Simulation summary

molybdenum-for-sulfur substitution paired with a neighbouring sulfur vacancy within the same sulfur sublayer of free-standing 1L 2H-MoS₂ by rev-vdW-DF2 (remark: not checked against measurements) → Eb (positive if bound) for neutral defects 0.61 eV
lateral O divacancy within one O sublayer of suspended monolayer SnO by HSE06 (remark: not checked against measurements) → Eb (positive if bound) for neutral defects 0.58 eV
Al₆Re (space group Cmcm), V_Al–V_Re complex by r2SCAN (remark: not checked against measurements; may depend on the cell's size; uses lower magnetic states in which it wasn't relaxed) → Eb (positive if bound) for Al vacancy and Re vacancy 0.50 eV
YSi (space group Cmcm), Si on Y's site paired with one Y vacancy by PBEsol (remark: not checked against measurements) → Eb (positive if bound) for Y vacancy and Si on Y's site 0.28 eV
Al₃Ir (space group P6₃/mmc), V_Al–V_Ir complex by PBEsol (remark: not checked against measurements; the crystal distorts easily, so it may depend on the cell; may not be converged with the cell's size) → Eb (positive if bound) for Al vacancy and Ir vacancy 0.50 eV
NiAl (space group Pm-3m), Al vacancy by RPBE (remark: not checked against measurements; its lowest form is Ni vacancy plus Ni on Al's site) → Eb (positive if bound) for Ni vacancy and Ni on Al's site 0.08 eV
substitutional N on one Se site with an adjacent Se vacancy on the opposite side of free-standing monolayer 2H-MoSe₂ by r2SCAN+rVV10 (remark: not checked against measurements) → Eb (positive if bound) for neutral defects 1.08 eV
chlorine-for-selenium substitution paired with a neighbouring selenium vacancy within the same selenium sublayer of free-standing 1L 2H-WSe₂ by rev-vdW-DF2 (remark: not checked against measurements) → Eb (positive if bound) for neutral defects 0.51 eV
ScAl (space group Pm-3m), Al on Sc's site paired with one Sc vacancy by RPBE (remark: not checked against measurements) → Eb (positive if bound) for Sc vacancy and Al on Sc's site 0.22 eV
IrSi (space group Pnma), substitutional Si on the Ir sublattice paired with a single Ir vacancy by RPBE (remark: not checked against measurements; the perfect crystal would probably distort at 0 K; the crystal distorts easily, so it may depend on the cell; may not be converged with the cell's size) → Eb (positive if bound) for Ir vacancy and Si on Ir's site 0.08 eV
LiAl (space group Fd3̄m), substitutional Al on the Li sublattice paired with a single Li vacancy by PBEsol (remark: not checked against measurements) → Eb (positive if bound) for Li vacancy and Al on Li's site 0.05 eV
Co on W's site beside an adatom of H in free-standing monolayer 2H-WS2 by rev-vdW-DF2 (remark: not checked against measurements) → Eb (positive if bound) for neutral defects 2.34 eV